We ran r²SCAN+rVV10 on tetragonal NbNiCu2 [P4mm] (in the MoNiCu2 lattice) and found that its calculated band gap is 0.00 eV.

When monoclinic Sn2PbSi [C2] (in the Sn2GeSi lattice) is calculated with HISS (remark: doubtful), the calculated band gap is 0.52 eV.

When cubic SrCaAuAs [F-43m] is calculated with PBE0, the calculated band gap is 1.21 eV.

When trigonal CaOsRuO6 [P312] is calculated with HSE06 hybrid DFT (remark: doubtful), the calculated band gap is 1.42 eV.